compound & case & theory & remark & removal energy (at the easiest site found, with any ligands taken from the surface) [eV] \\
\hline
Si(111), each top Si atom capped by one H, after adsorption of 5.2 HCl nm⁻² & removal of one surface atom as SiCl4(g), 1.15 nm² surface cell & HSE06//r²SCAN+rVV10 & not checked against measurements; a rebuilt layer, which a real surface needn't reach; an upper bound & 0.94 \\
restructured pre-fluorinated rutile TiO₂(110) carrying terminal and bridge-bonded F, following adsorption of 7.0 HF molecules per nm² & removal of one surface atom as H2O(g), 1.15 nm² surface cell & RPBE//r²SCAN+rVV10 & not checked against measurements; a rebuilt layer, which a real surface needn't reach; an upper bound; sensitive to the slab's thickness & 0.47 \\